Calculated properties

Calculations on BiIr2SbSe2 [P21] with PET-MAD-S 1.6 (machine-learned potential) yield an aggregate shear-wave velocity V$_S$ of 2.532 km s⁻¹ and a θ$_D$ from elastic constants of 303.8 K.

With HSE06 hybrid DFT, we obtain for MgHg2Zn5S8 [P3m1] a computed widest band gap in the vicinity of the Fermi level of 1.725 eV and a computed E$_{gap}$ (HOMO-LUMO) of 1.725 eV.

With SG4, we obtain for the (100) surface of Mg2Cd3S3Se2 [Imm2] (6.2 Å film) an IP of 5.5 eV.

With r2SCAN meta-GGA, we obtain for a neutral Ir vacancy in Mg3IrCu2 [P-3m1] (48-atom cell) (remark: doubtful: the result may have an error that comes from the set-up or the analysis) a mean radial shift ⟨Δr⟩ of the defect's first neighbours (negative if inward) of 0.037 Å.

Calculations on niobium-site cobalt (12-fold site) in Nb$_5$Se$_4$ (niobium selenide) [I4/m] (1/15 substitution) with r2SCAN meta-GGA yield a substitution energy E$_{sub}$ of 1.2 eV.

Calculations on a neutral Au vacancy in NaAuO2 [P21/m] (32-atom cell) with SCAN yield a total spin magnetic moment of the cell of 3 μ_B and a maximum local spin moment of 0.376 μ_B.

Calculations on a neutral calcium-site vacancy (site 2 of 2) in Ca$_2$MnTaO$_6$ (calcium manganese tantalum oxide) [P2$_1$/m] (40-atom cell, chemical potentials of the pure elements) with HSE06 hybrid DFT (remark: doubtful: it includes the strain energy of another functional's geometry) yield a formation energy of 8.4 eV.

Calculations on a (100) slab of YZrAs (yttrium zirconium arsenide) [P4/nmm] (10.2-Å-thick slab) with DFT (PBEsol) yield a specific surface energy of 1.5 J m-2.